monoclinic dibarium titanate, lutetium-for-titanium substitution (Lu(Ti)), sublattice concentration 1/4 | DFT-r2SCAN | cell spin magnetic moment: 1 μ_B | maximum local spin moment: 0.542 μ_B
ordered HfS1.75Se0.25, two-dimensional crystal | SCAN+rVV10 | electron affinity (EA): 5.15 eV
NbVC (space group C2/m), neutral carbon vacancy (Vac(C)) (next to 4 Nb and 2 V), 36-atom host supercell | DFT-HSE06 | mean density of states in a window of roughly ±0.4 eV centred on E_F: 0.409 states/eV per atom
ZrTiGe2O8 (space group I-4) | MACE-MPA-0 (machine-learned potential) | compression modulus: 189 GPa
La2CrFeB8 (space group Amm2) | DFT-HSE06 | maximum local spin moment: 2.465 μ_B
MnSb2 (space group Pa-3) | vdW-DF-cx | magnetic moment per atom: 1.02 Bohr magnetons per atom
LaRhSi (space group P2_13), gallium-for-silicon substitution (Ga(Si)), sublattice concentration 1/8 | DFT-PBEsol | mean density of states in a window of roughly ±0.4 eV centred on E_F: 0.550 states/eV per atom
Ti2Ni2Ga (space group P4/mbm), (100) surface, 10.0 Å film | SOGGA | vacuum work function: 3.74 eV
CaAg4Al8Si (space group P4mm), neutral Si-on-Ag antisite (site 2 of 4), 28-atom cell | SG4 | mean density of states in a window of roughly ±0.4 eV centred on E_F: 0.298 states/eV per atom
ordered NbW0.5Mo0.5 (space group P4/mmm), neutral antisite niobium on the tungsten sublattice (Nb(W)), 32-atom host supercell | r2SCAN+SOC | mean density of states in a window of roughly ±0.4 eV centred on E_F: 0.696 states/eV per atom
Ca2Ta2O7 (calcium pyrotantalate) (space group C2/m), (1 1 0) slab, 10.9-Å-thick slab | DFT-HSE06 | electron affinity (EA): 1.92 eV
Ti6VRh5 (space group Cmmm) | MACE-MPA-0 (machine-learned potential) | compression modulus: 179 GPa
CaGa4 (space group I4/mmm) | DFT-PBEsol | mean density of states in a window of roughly ±0.4 eV centred on E_F: 0.253 states/eV per atom
YRh2Ga2, (100) film, about 8 Å thick (on the ordered crystal's own axes), with Zn for the outermost Ga | DFT-r2SCAN | mean density of states in a window of roughly ±0.2 eV centred on E_F: 0.454 states/eV per atom
ScAuAg (space group I4mm) | TM (remark: doubtful: it includes the strain energy of another functional's geometry) | ΔH_f: -0.53 eV/atom
Rb2MnBr4 (space group I4/mmm), barium-for-rubidium substitution (Ba(Rb)), sublattice concentration 1/8 | DFT-PBEsol (remark: doubtful) | cell spin magnetic moment: 0.030 μ_B | maximum local spin moment: 4.190 μ_B